Computed values

initial complex of PtHF5 with BH3 on the gas-phase ligand-exchange pathway to PtH2F4 + BH2F, triplet; ωB97M-V//ωB97X-D3(BJ) (remark: not checked against measurements; a species has a lower, rearranged form; strong spin-orbit coupling is left out); relative enthalpy at 298 K (vs. separated reactants): -323.4 kJ/mol
reactant complex (RC) for AlF3 + (CH3)3CNH2 → Al((CH3)3CNH)F2 + HF (protolysis, gas phase), singlet; PBE0-D3(BJ)//ωB97X-D3(BJ) (remark: not checked against measurements); relative enthalpy at 298 K (vs. separated reactants): -188.4 kJ/mol
the reactant complex of the gas-phase oxygen transfer Mo(EtCp)2 + N2O → MoO(EtCp)2 + N2, triplet; ωB97M-V//ωB97X-D3(BJ) (remark: not checked against measurements); relative enthalpy at 298 K (vs. separated reactants): -9.8 kJ/mol
prereaction complex for gas-phase formation of MoOClF3 and HCl from MoOCl2F2 and HF by protonolysis, singlet; ωB97M-V//ωB97X-D3(BJ) (remark: not checked against measurements); relative enthalpy at 298 K (vs. separated reactants): -30.3 kJ/mol
post-reactive complex for GeCl2(CH3)2 + Al(CH3)3 → GeCl(CH3)3 + Al(CH3)2Cl (ligand exchange, gas phase), singlet; r2SCAN-D4//ωB97X-D3(BJ) (remark: not checked against measurements); relative enthalpy at 298 K (vs. separated reactants): -140.1 kJ/mol
reactant complex of the gas-phase abstraction Pt(CH3)3Cp + O → Pt(CH2)(CH3)2Cp + OH, triplet; r2SCAN-D4//ωB97X-D3(BJ) (remark: not checked against measurements); relative enthalpy at 298 K (vs. separated reactants): -40.4 kJ/mol
the product complex of the gas-phase oxygen transfer WCp2 + N2O → WOCp2 + N2, triplet; PW6B95-D3(BJ)//ωB97X-D3(BJ) (remark: not checked against measurements; strong spin-orbit coupling is left out); relative enthalpy at 298 K (vs. separated reactants): -264.5 kJ/mol
the reactant complex of the gas-phase protolysis Ta(NH2)3I2 + NH3 → Ta(NH2)4I + HI, singlet; ωB97M-V//ωB97X-D3(BJ) (remark: not checked against measurements); relative enthalpy at 298 K (vs. separated reactants): -93.3 kJ/mol